Computed values

Crystal & Symmetry & Case & Functional & Remark & Result \\
\hline
Ca2CrO3Br & P4/nmm & - & optB86b-vdW & not the ground state & maximum site-projected spin moment 2.660 μB \\
GeSiO₄ & #20 & ε_biax = +1% in the (010) plane & PBEsol & - & distance from oxygen to the furthest atom in its first coordination sphere 1.743 angstrom; strain perpendicular to the (010) plane -0.258 % \\